Computed values

ωB97M-V//r²SCAN+rVV10 run on AlMe3 adsorbed on bare 4H-SiC(11-20), adsorbed as the whole molecule, 0.93 per square nanometre (remark: the same calculation in r2SCAN+rVV10 missed its lab check) finished: adsorption energy referenced to half a gas-phase Al2Me6 dimer = -2.83 eV
r²SCAN+rVV10 run on Ti(OiPr)4 adsorbed on bare Mo(110), adsorbed as the whole molecule, 0.65 per square nanometre finished: E_def,surf = 0.30 eV, deformation energy of the adsorbate = 1.54 eV, ΔE_int of the deformed adsorbate and slab = -5.51 eV, dispersion component of the adsorption energy from the nonlocal correlation functional = -1.40 eV
r2SCAN run on chlorine incorporated in place of oxygen in a low-density amorphous InGaZnO₄ network (mass density 4.75 g/cm³), charge -1, as a chloride ion, with two electrons trapped near it, with Cl bonded to In at 2.46 Å (remark: a learned potential made the glass; the ion has left its site, so it's more like an interstitial near a neutral vacancy) finished: highest defect-mode frequency in the harmonic, fixed-host approximation = 248 1/cm, net charge on that Cl (Bader partitioning) = -0.68 e
r²SCAN ΔSCF on r²SCAN+rVV10 geometries run on bare Ru(0001), Al atom (in C4H10AlO; bonded to O and C, and to 2 Ru of the surface) of reacted AlMe2(OiPr) (split into C4H10AlO (on Ru) and CH3 (on Ru)), coverage 0.99 per nm² (remark: not checked against measurements; other products may be lower) finished: core-level Al 2p3/2 binding-energy shift (relative to Al bonded to O and 2 C in gaseous AlMe2(OiPr), after adding the adsorbate-free surface's work function) = -1.89 eV, initial-state part of the Al 2p3/2 shift (relative to Al bonded to O and 2 C in gaseous AlMe2(OiPr), after adding the adsorbate-free surface's work function) = 1.29 eV, final-state (screening) part of the Al 2p3/2 shift (relative to Al bonded to O and 2 C in gaseous AlMe2(OiPr), after adding the adsorbate-free surface's work function) = -3.18 eV
HSE06 run on zinc-blende AlAs in F-43m, vacancy of Al, in its lowest form at each charge (remark: the same atoms are lower as another defect; the spin is unsure; not checked against measurements) finished: thermodynamic transition level ε(+1/0) relative to the valence band maximum at a hydrostatic volumetric strain of -1.5% = 0.011 eV, thermodynamic transition level ε(+1/0) relative to the valence band maximum at a hydrostatic volumetric strain of +1.5% = 0.159 eV, thermodynamic transition level +1/0 above the valence band edge for +2% biaxial strain on (001), in the most stable defect orientation = 0.102 eV, (+1/0) charge transition level above the VBM at -1% strain under uniaxial stress along [110], most favorable defect orientation = 0.008 eV, (+1/0) charge transition level above the VBM at +1% strain under uniaxial stress along [110], most favorable defect orientation = 0.090 eV
CCSD(T)//ωB97X-D3(BJ) run on gas-phase dissociative electron attachment e⁻ + Ru(allyl)(CO) → Ru(CO) + allyl⁻ (remark: not checked against measurements; some of this molecule's thresholds have a large triples correction) finished: 0 K thermochemical threshold energy = 2.54 eV
r²SCAN-D4//ωB97X-D3(BJ) run on IrF₄⁺ + F + 2e⁻ channel in electron ionization of gaseous IrF₅ (remark: not checked against measurements; a ground state's spin is unsure) finished: 0 K thermochemical threshold energy = 13.79 eV
r²SCAN + T-matrix and Boltzmann transport run on gallium(III) arsenide, Re dopant on a Ga site, with 1 × 10²⁰ cm⁻³ of charge-neutral defects (remark: this method missed its lab check) finished: lattice thermal conductivity κL at 200 K = 42.4 W m⁻¹ K⁻¹, lattice thermal conductivity κL at 400 K = 23.1 W m⁻¹ K⁻¹, lattice thermal conductivity κL at 600 K = 15.7 W m⁻¹ K⁻¹
PBEsol on r²SCAN geometries run on substitutional Pd on the Ta site in amorphous Ta₂N, arithmetic mean over sites (remark: not checked against measurements; a learned potential made the glass) finished: substitution energy relative to bulk Pd and bulk Ta = 1.30 eV
rev-vdW-DF2 run on CHC(C)NCHC_ads on nickel (111) finished: d(C_ads–Ni_surf), shortest = 1.82 angstrom, longest carbon-carbon bond length in the adsorbate = 1.46 angstrom, largest C-H bond length inside the adsorbate = 1.11 angstrom, largest C-N bond length inside the adsorbate = 1.38 angstrom
transition-state theory on r²SCAN+rVV10 run on clean W(110), reaction MoO2(acac)2 → MoO(acac)2* + O* (MoO2(acac)2 = bis(acetylacetonato)dioxomolybdenum), 1.48 nm² slab cell, gas phase at 10 Pa (remark: this method missed its lab check on sticking probabilities; a higher saddle may lie on the way; other bonds change too; the adsorbed molecule has a nearly broken bond; the saddle may be that of another motion; with estimated vibrations) finished: log10(A / s⁻¹) for the reaction from the adsorbed state at 250 °C = 12.4, log10 of the rate constant from the adsorbed state in s⁻¹ at 250 °C = 11.8
r²SCAN+rVV10 run on wurtzite GaN with In on 16.7% of the cation sites, (0001) film at -3% biaxial strain, one quasi-random Ga40In8N48 cell (remark: not checked against measurements) finished: vL along c at constant D = 8.05 km/s